crystal; system; method; remark; nuclear quadrupole coupling constant C_Q of ¹⁷O [MHz]
a-InGaZnO4; "O atom (bonded to 3 In and 1 Ga; 3.43 Å from the defect) at interstitial H (charge -1; as a hydroxyl; nearest metals Ga at 2.2 Å, Ga at 2.5 Å, Ga at 2.7 Å, Zn at 2.8 Å and In at 3.0 Å)"; LAK on r2SCAN geometries; "such values missed their lab check; a learned potential made the glass; metals trap two of the electrons, and in HSE06 such forms are almost never as stable as charge +1; includes a lasting rearrangement of the glass"; -2.45